DFT results

Task: estimate the harmonic transition-state theory on rev-vdW-DF2 result for cyclo[C(CHCH)CH(O)CHCHCH](ads) + O(ads) → cyclo[C(CHC)CH(O)CHCHCH](ads) + OH(ads) on Rh(100) (remark: this method missed its lab check on barriers).
Answer: log10 of the forward rate constant in s⁻¹ (200 °C, per site at unit coverages) 5.2, log10 of the forward rate constant in s⁻¹ (300 °C, per site at unit coverages) 6.5, log10 of the forward rate constant in s⁻¹ (400 °C, per site at unit coverages) 7.4 and log10 of the backward rate constant in s⁻¹ (300 °C, per site at unit coverages) 6.1

Task: estimate the r2SCAN ΔSCF result for a substitutional B dopant neighboring Li at an interstitial site in Ge (at the measured lattice, charge 0, atom: Li with 1 B at 2.29 Å and 9 Ge at 2.53 to 2.91 Å, part of the defect) (remark: such values missed their lab check, which had only other elements; one k-point can split like atoms by about 0.3 eV).
Answer: core-level Li 1s binding-energy shift (relative to interstitial Li at charge +1) -0.48 eV, initial-state part of the Li 1s shift (relative to interstitial Li at charge +1) -0.49 eV and final-state (screening) part of the Li 1s shift (relative to interstitial Li at charge +1) 0.01 eV

Q: What does HSE06 on r2SCAN+rVV10 geometries give for W-site-doped 2H-WS2 (P63/mmc) with an atomic ratio V/(W + V) of 3.12% (5.7×10²⁰ cm⁻³) (bulk layered crystal, periodic array of neutral dopants, at the undoped r2SCAN+rVV10 lattice, no spin-orbit coupling) (remark: this method missed its lab check)?
A: The optical effective mass along c (undoped host with as many holes in rigid bands) is 0.861 m_e and the optical effective mass perpendicular to c (undoped host with as many holes in rigid bands) is 0.659 m_e.

Q: What does r²SCAN give for an O atom (bonded to 1 In and 3 Zn; 3.04 Å from the defect) at interstitial H (charge -1; as H on metal; nearest metals Zn at 1.6 Å, Zn at 1.7 Å, Zn at 2.7 Å, In at 2.9 Å and Zn at 3.2 Å) in amorphous In-Zn-O with In:Zn = 1:3 (remark: not checked against measurements; a learned potential made the glass; usually not the lowest form at this charge; includes a lasting rearrangement of the glass; without the cell's charged background, about 0.2 eV higher per unit of positive charge; with the core hole its sign may differ)?
A: The initial-state O 1s binding-energy shift (relative to its element's mean in the defect-free film) is 0.17 eV and the initial-state O 1s binding-energy shift (relative to the same atom without the defect) is -0.04 eV.

Q: What does transition-state theory with Eckart tunneling on PBE0-D3(BJ)//ωB97X-D3(BJ) give for the oxidative addition Rh(CH2CHCH2)(CO)2(g) + CH4(g) → RhH(CH2CHCH2)(CH3)(CO)2(g) (remark: the same calculation in ωB97M-V missed its lab check on rates; may be far slower at low pressure)?
A: The log10 of the rate constant in cm³ molecule⁻¹ s⁻¹ (100 °C, high-pressure limit) is -35.1, the log10 of the rate constant in cm³ molecule⁻¹ s⁻¹ (200 °C, high-pressure limit) is -30.4, the log10 of the rate constant in cm³ molecule⁻¹ s⁻¹ (300 °C, high-pressure limit) is -27.3 and the log10 of the rate constant in cm³ molecule⁻¹ s⁻¹ (400 °C, high-pressure limit) is -25.1.

Q: What does harmonic transition-state theory on optB88-vdW//rev-vdW-DF2 give for the reaction Ru(Me-amd)2(CO)2* + O* → Ru(Me-amd)(CO)2* + CH3NC(CH3)(O)NCH3* on Ru(0001) precovered with 7.5 O per nm² (1.59 nm² cell, Me-amd: N,N'-dimethylacetamidinate) (remark: the same calculation in rev-vdW-DF2 missed its lab check on clean surfaces' barriers; the barrier may be far too high, as the path may not begin at the reactant's lowest pose; the barrier may be too low, as DFT didn't follow the whole path; a lower path may have been missed; only an estimate, as no saddle converged; may be too fast, as any rise to the separated fragments isn't counted)?
A: The log10 of the forward rate constant in s⁻¹ (200 °C, per site at unit coverages) is -25.2, the log10 of the forward rate constant in s⁻¹ (300 °C, per site at unit coverages) is -17.8 and the log10 of the forward rate constant in s⁻¹ (400 °C, per site at unit coverages) is -12.5.

Q: What does GGA-PBEsol give for the band of the symmetric N-H stretch of weakly hydrogen-bonded NH2 bonded to Hf and Si (one mode per cell) at the reacting site after the step N-H* + HfCl4 → N-HfCl3* + HCl on (0001)-oriented β-Si3N4 with 6.0 NH2 and 6.0 NH surface species per nm² (1.5 nm² cell) (remark: not checked against measurements; the product may have lower forms)?
A: The infrared intensity (per cell, field normal to the surface) is 1.0 km/mol.

Q: What does optB88-vdW//rev-vdW-DF2 give for the reaction HMe-amd* → Me-amd* + H* on Co(0001) (HMe-amd: N,N'-dimethylacetamidine, Me-amd: N,N'-dimethylacetamidinate) (remark: the same calculation in rev-vdW-DF2 missed its lab check)?
A: The activation barrier from the adsorbed reactant is 0.52 eV and the energy of the transition state relative to the gas-phase reactant is -1.00 eV.

Q: What does rev-vdW-DF2 give for the cleavage of CH3CH2CHC* into CH3CHCHC* and H* on the Al/Cu-terminated (101) surface of θ-phase CuAl2 (remark: not checked against measurements)?
A: The reaction energy (each species adsorbed separately) is 0.30 eV.

Q: What does PW6B95-D3(BJ)//ωB97X-D3(BJ) give for the product complex of the gas-phase ligand exchange Ti(CH3)CpCl2 + Al(CH3)3 → Ti(CH3)2CpCl + Al(CH3)2Cl (singlet) (remark: not checked against measurements)?
A: The enthalpy at 298 K relative to the separated reactants is -66.7 kJ/mol.

Q: What does ωB97M-V/SMD//B3LYP-D4 with no outer waters give for the aqueous conversion of [Sn(NH2OH)2(H2O)2]²⁺ (distorted seesaw, singlet, ligand bound by 2 O on N, protonated at amine N ×2) to [Sn(NH2OH)2(H2O)]²⁺ (trigonal pyramidal, singlet, ligand bound by 2 O on N, protonated at amine N ×2) (balanced by liquid water; ligand, in any protonation state: hydroxylamine) (remark: not checked against measurements)?
A: The standard Gibbs energy change at 25 °C is 3.6 kJ/mol.

Q: What does HISS give for Ni at an interstitial site in sapphire (Al2O3) (net spin 1 μB at charge -1 and 0 μB at charge -2) (remark: one charge is never the lowest (negative U); such values missed their lab check)?
A: The relaxation energy (charge -1, from the geometry of charge -2) is 1.89 eV and the relaxation energy (charge -2, from the geometry of charge -1) is 2.44 eV.

Q: What does ωB97X-D3(BJ) give for the gas-phase reaction Hf(N(CH3)2)3Cp + HOSiH2OSiH2OH → Hf(OSiH2OSiH2OH)(N(CH3)2)2Cp + HN(CH3)2 (path: direct proton transfer from the second OH; second reactant: a molecular model of a pair of neighbouring silanols; surface modeled: silica)?
A: The activation entropy at 298 K and 1 bar (from separated reactants, singlet path) is -249.3 J/(mol K) and the zero-point contribution to the activation enthalpy (from separated reactants, singlet path) is 12.1 kJ/mol.

Q: What does ωB97M-V/SMD//B3LYP-D4 give for the aqueous cleavage of the Si-Br bond of Si(SiH3)3-Br (a cluster model of silicon after a halogen's etch) by HO2⁻ (keeping its O-O bond) (3 further explicit waters, etchant at 1 mol/L, associative path) (remark: this method missed its lab check; rough, as its top isn't a saddle)?
A: The Gibbs energy barrier at 25 °C (largest rise from the reactants or any minimum reached first) is 18.0 kJ/mol, the log10 of the Eyring rate per bond in s⁻¹ (25 °C, 1 mol/L of etchant) is 9.6 and the log10 of the second-order Eyring rate constant per bond in L mol⁻¹ s⁻¹ (25 °C, dilute limit) is 9.6.

Task: estimate the r2SCAN-D4/SMD//B3LYP-D4 with no outer waters result for the aqueous conversion of [Ge(H3SiO4)2(OH)3]⁻ (trigonal bipyramidal, singlet, ligand bound by 2 O, protonated at O ×6) to [GeO(H3SiO4)2(OH)]⁻ (tetrahedral, singlet, ligand bound by 2 O, protonated at O ×6) (balanced by liquid water; ligand, in any protonation state: silicate) (remark: not checked against measurements).
Answer: standard Gibbs energy change at 25 °C 11.0 kJ/mol

Q: What does rev-vdW-DF2 give for loss of one Cl from adsorbed Mo((CH3)3CN)2Cl2 to give adsorbed Mo((CH3)3CN)2Cl and an adsorbed Cl atom on Mo(110) carrying 24.0 B per nm² (1.75 nm² cell) (remark: this method missed its lab check on clean surfaces' barriers; the barrier may be far too high, as the path may not begin at the reactant's lowest pose; the search may have missed a lower arrangement of the layer; no saddle was found on the path; the clean surface's value is doubtful)?
A: The energy of the proposed path's top less that on the clean surface, both relative to the gas is 2.92 eV.